Calculated properties

- HiPr-amd adsorbed on Al/Co-terminated CoAl(110), HiPr-amd: N,N'-diisopropylacetamidine: detailed balance with unit sticking on optB88-vdW//rev-vdW-DF2 (remark: the same calculation in rev-vdW-DF2 missed its lab check on binding energies; the program warned about an electronic state) log10 of the rate constant for desorption in s⁻¹ at 200 °C 3.6, log10 of the rate constant for desorption in s⁻¹ at 300 °C 6.6, log10 of the rate constant for desorption in s⁻¹ at 400 °C 8.7
- Mo(PhMe)2 adsorbed on Mo(110): detailed balance with unit sticking on r²SCAN+rVV10//rev-vdW-DF2 (remark: the same calculation in rev-vdW-DF2 missed its lab check on binding energies) log10 of the rate constant for desorption in s⁻¹ at 200 °C -8.0, log10 of the rate constant for desorption in s⁻¹ at 300 °C -3.6, log10 of the rate constant for desorption in s⁻¹ at 400 °C -0.6